DFT results

Task: estimate the WC result for intermetallic Ru7Co5 (P3m1) (remark: not the ground state).
Answer: near-Fermi-level density of states (DOS, window half-width ≈ 0.4 eV) 1.101 states/eV per atom, spin polarisation near the Fermi level -10.83 % and largest local magnetic moment (spin contribution) 1.479 Bohr magnetons

Q: What does BLYP give for intermetallic SrPd2Au4 (I4/mmm)?
A: The near-Fermi-level density of states (DOS, window half-width ≈ 0.4 eV) is 0.340 states/eV per atom.

Task: estimate the MACE-MPA-0 (machine-learned potential) result for a (100)-oriented surface of zirconium titanium oxide ZrTiO4 (P-421m) (9.4 Å slab).
Answer: specific surface energy 0.71 J m⁻²

Task: estimate the DFT (PBEsol) result for a (11-20)-oriented surface of lithium chromium selenide LiCrSe2 (R-3m) (14.6 Å slab).
Answer: largest local magnetic moment (spin contribution) 2.960 Bohr magnetons

Task: estimate the PBEsol+DMFT result for the Sn_{In} defect in intermetallic MnRh2In (P4/mmm) (biaxial ε_∥ = -1% on (001), doping level 1/8).
Answer: maximum dynamically screened moment of a d shell in the paramagnetic state 3.924 Bohr magnetons and largest unscreened (instantaneous) d-shell local moment 4.035 Bohr magnetons

Q: What does vdW-DF2 give for the Ti_{Ba} defect in K2NiF4-type Ba2ZrO4 (1 out of 10) (remark: doubtful: the moment doesn't fit the electron count, so bands are partly filled on this k-mesh)?
A: The total magnetic moment per cell is 1.779 Bohr magnetons and the largest local magnetic moment (spin contribution) is 0.911 Bohr magnetons.

Task: estimate the DFT (PBEsol) result for the Sb_{Si} defect in SrAg2SiTe4 (I222) (1 out of 4).
Answer: ΔE_sub 0.92 eV

Q: What does r²SCAN+D3(BJ)+SOC give for the magnesium cadmium mercury telluride Mg2CdHgTe4 (P3m1)?
A: The theoretical lowest direct band-gap energy E_dir is 0.710 eV.